Calculated properties

crystal & space group & case & functional & result \\
\hline
trigonal Co2 Ru1 & #164 & - & PBE & DOS within ~0.2 eV of E$_F$ 1.472 states/eV per atom; avg. Fermi velocity v$_F$ 3.144 10⁵ m/s; spin polarization near E$_F$ -26.30 %; maximum local spin moment 1.552 μ_B \\
hexagonal ordered Ta$_{0.5}$Nb$_{0.5}$S$_2$ & #187 & - & PBE+D3(BJ) & DOS within ~0.2 eV of E$_F$ 0.808 states/eV per atom \\
Hf1 S2 Se2 V1 & - & free-standing 2D crystal, +0.5% in-plane biaxial strain & PBEsol & DOS within ~0.2 eV of E$_F$ 0.524 states/eV per atom; spin polarization near E$_F$ 84.56 %; maximum local spin moment 1.105 μ_B \\
HfTiGe2 & Cmmm & +1.5% uniaxial strain along [010] & vdW-DF-C09 & DOS within ~0.2 eV of E$_F$ 0.464 states/eV per atom; ΔE vs. the undeformed cell 1.526 meV/atom; longitudinal stress in uniaxial tension (+) or compression (−) 1.649 GPa \\